First-principles data

zinc-blende boron phosphide, B-site Ca by r2SCAN => unpaired electrons (charge +1) 0.0, unpaired electrons (charge 0) 1, unpaired electrons (charge -1) 0.0, local moment on the Ca atom (charge 0, in its PAW sphere) 0.01 μB
Al8As7Sb (F-43m), Al-site Sr, ordered alloy, 16e Wyckoff site, 4-fold As coordination, average bond length 2.48 Å by r2SCAN => unpaired electrons (charge 0) 1, unpaired electrons (charge -1) 0.0